Computed values

Compound  Method  Energy change in the hop [eV]  Migration barrier [eV]
Si³⁺–Si³⁺–O jump of O in SiO$_{2}$/Si(001) interface model B (entry 2, 2.26 Å Si–Si bond, 125° Si–O–Si angle)  DFT-HSE06  6.28  7.20